First-principles data

Compound	Symmetry	System	Method	Remark	ΔH_f [eV atom⁻¹]
orthorhombic CsYHgSe3	Cmcm	-	MACE-MPA-0 (machine-learned potential)	-	-1.25
Ga5P4As	I-4	-	rSCAN	doubtful: it includes the strain energy of another functional's geometry	-0.50
Al3NP2	P3m1	-	DFT-PBEsol	-	-0.59
Zn8Se2Te5S	Pm	-	PET-MAD-S 1.6 (machine-learned potential)	-	-0.68
Mo2Se2TeS	-	2D form	SevenNet-l3i5 (machine-learned potential)	-	-0.57
rhombohedral In2ScGaO6	R3	-	DFT-PBE	-	-2.09
orthorhombic TaNb2C3	Immm	-	DFT-PBEsol	-	-0.66
orthorhombic Ag2PdO2	Immm	-	DFT-PBE	-	-0.18
cubic Ga4Sb3As	P-43m	-	DFT-PBE	-	-0.19
Ga5AlPN2As3	Pm	-	SCAN	doubtful: it includes the strain energy of another functional's geometry	-0.25
trigonal YBr	P-3m1	2D form, 1L	vdW-DF	doubtful: it includes the strain energy of another functional's geometry	-1.37
cubic Te3Se5	Pm-3m	-	DFT-r2SCAN	-	0.18